Q: What does r2SCAN+rVV10 give for ZnAu3GaSe4 in P4/nmm?
A: The magnetic moment per atom is 0.00 Bohr magnetons per atom.

Task: estimate the r2SCAN+U result for orthorhombic Mn₂O₅Y₂ in Pbam.
Answer: magnetic moment per atom 0.00 Bohr magnetons per atom

Q: What does r2SCAN+rVV10 give for tetragonal PdScTe₃ in P4mm?
A: The magnetic moment per atom is 0.00 Bohr magnetons per atom.

Task: estimate the r²SCAN result for tetragonal O₄Ru₂Sr in P4₂/mmc.
Answer: magnetic moment per atom 0.00 Bohr magnetons per atom

Task: estimate the r2SCAN+U result for monoclinic FeLiMnO₃ in Cm.
Answer: magnetic moment per atom 0.00 Bohr magnetons per atom

Q: What does r²SCAN give for Heusler GaNi₂V?
A: The magnetic moment per atom is 0.00 Bohr magnetons per atom.

Task: estimate the r2SCAN+rVV10 result for Y2MoO6 in P-421m.
Answer: magnetic moment per atom 0.00 Bohr magnetons per atom

Task: estimate the r²SCAN result for BaInAlSi in Amm2.
Answer: magnetic moment per atom 0.00 Bohr magnetons per atom